When MoF5(ads) → MoF4(ads) + F(ads) on Mo(110) at a CO precoverage of 10.7 nm⁻² (slab area 1.12 × 10⁻¹⁴ cm² per cell) is calculated with rev-vdW-DF2 (remark: this method missed its lab check on clean surfaces' barriers; it binds differently on the clean surface), the energy of the transition state less that on the clean surface, both relative to the gas is 2.82 eV.
We ran rev-vdW-DF2 on the reaction Ru(CH2CHCHCH2)(PhEt)* → Ru(CH2CHCCH2)(PhEt)* + H* on Ru(10-15) precovered with 5.9 CO per nm² (1.69 nm² cell, PhEt: ethylbenzene) (remark: this method missed its lab check on clean surfaces' barriers) and found that its energy of the transition state less that on the clean surface, both relative to the gas is 0.54 eV.
We ran optB88-vdW//rev-vdW-DF2 on the reaction Ir(CH2CHCHCH2)(Cp)* → Ir(CH2CHCCH2)(Cp)* + H* on Ir(211) precovered with 7.7 CO per nm² (slab area 1.82 × 10⁻¹⁴ cm² per cell) (remark: the same calculation in rev-vdW-DF2 missed its lab check on clean surfaces' barriers; the clean surface was searched harder than the layer; it binds differently on the clean surface) and found that its energy of the transition state less that on the clean surface, both relative to the gas is 2.08 eV.
When HCHO* → CH2* + O* on Cp-precovered Rh(111) (1.9 Cp/nm²) (slab area 1.57 × 10⁻¹⁴ cm² per cell) is calculated with r²SCAN+rVV10//rev-vdW-DF2 (remark: the same calculation in rev-vdW-DF2 missed its lab check on clean surfaces' barriers; the slab's lower magnetic state isn't used; the clean surface's cell may differ in width), the energy of the transition state less that on the clean surface, both relative to the gas is 0.01 eV.
When the reaction Co(iPr-amd)2* → Co(CH3CH(CH3)NC(CH2)NCH(CH3)CH3)(iPr-amd)* + H* on Si-terminated CoSi2(111) precovered with 2.0 N(CH3)2 per nm² (1.49 nm² cell, iPr-amd: N,N'-diisopropylacetamidinate) is calculated with RPBE//rev-vdW-DF2 (remark: the clean surface was searched harder than the layer; may be bound too weakly, as this method favours another spin; it binds differently on the clean surface), the energy of the transition state less that on the clean surface, both relative to the gas is 1.12 eV.
When the reaction Ti(CH3CH(CH3)O)4* → Ti(CH3CH(CH3)O)3(CH3C(CH3)O)* + H* on Si-terminated C54-TiSi2(111) precovered with 4.4 I per nm² (slab area 1.82 × 10⁻¹⁴ cm² per cell) is calculated with optB88-vdW//rev-vdW-DF2 (remark: the same calculation in rev-vdW-DF2 missed its lab check on clean surfaces' barriers; it binds differently on the clean surface), the energy of the transition state less that on the clean surface, both relative to the gas is 1.13 eV.
When the decomposition of SiH3N(CH3)2* to SiH2N(CH3)2* + H* over silicon-terminated tetragonal WSi2(112) with preadsorbed bromine (6.4 atoms/nm²) (slab area 1.24 × 10⁻¹⁴ cm² per cell) is calculated with r²SCAN+rVV10//rev-vdW-DF2 (remark: the same calculation in rev-vdW-DF2 missed its lab check on clean surfaces' barriers; the layer has a lower arrangement that the search missed; the surface itself rearranges; the layer rearranges into a higher form than its reference, and a lower one may exist; DFT didn't follow the whole path; it binds differently on the clean surface), the energy of the transition state less that on the clean surface, both relative to the gas is 1.51 eV.
When the reaction SiH3CH3* → SiH2CH3* + H* on Si-terminated tetragonal MoSi2(112) precovered with 12.1 O per nm² (1.24 nm² cell) is calculated with optB88-vdW//rev-vdW-DF2 (remark: the same calculation in rev-vdW-DF2 missed its lab check on clean surfaces' barriers; the layer has a lower arrangement that the search missed; the surface itself rearranges; may include a further rebuilding of the surface; it binds differently on the clean surface), the energy of the transition state less that on the clean surface, both relative to the gas is 0.60 eV.
When the decomposition of SiH3Cl* to SiH2Cl* + H* over Ni/Si-terminated NiSi(111) in the presence of coadsorbed CH2CHCH2 (1.7 nm⁻²) (slab area 1.16 × 10⁻¹⁴ cm² per cell) is calculated with optB88-vdW//rev-vdW-DF2 (remark: the same calculation in rev-vdW-DF2 missed its lab check on clean surfaces' barriers; the barrier may be too low, as DFT didn't follow the whole path; it binds differently on the clean surface; the clean surface's value is doubtful), the energy of the transition state less that on the clean surface, both relative to the gas is -0.24 eV.
When the surface reaction SiH3CH3(ads) → SiH2CH3(ads) + H(ads) on Co/Si-terminated CoSi(100) initially covered with 8.5 Cl adatoms per nm² (slab area 1.17 × 10⁻¹⁴ cm² per cell) is calculated with RPBE//rev-vdW-DF2 (remark: the surface itself rearranges; it binds differently on the clean surface), the energy of the transition state less that on the clean surface, both relative to the gas is 2.32 eV.
We ran optB88-vdW//rev-vdW-DF2 on the elementary step AlH(CH3)2* → AlH(CH3)* + CH3* on Al3Sc(111) (Al/Sc termination) precovered with 2.5 acetylacetonate per nm² (2.03 nm² cell, acac: acetylacetonate) (remark: the same calculation in rev-vdW-DF2 missed its lab check on clean surfaces' barriers; the clean surface's cell may differ in width) and found that its energy of the transition state less that on the clean surface, both relative to the gas is 0.11 eV.